First-principles data

| formula | system | theory | remark | shortest bond from adsorbate F to surface Al [Å] |
|---|---|---|---|---|
| atomic F adsorbed on Al-terminated γ-TiAl(110) precovered with 21.2 F per nm² | lateral cell area: 1.37 nm² | rev-vdW-DF2 | the surface itself rearranges; an adsorbed state may be short-lived; the layer has a lower arrangement that the search missed; may include a further rebuilding of the surface; the layer is metastable | 1.81 |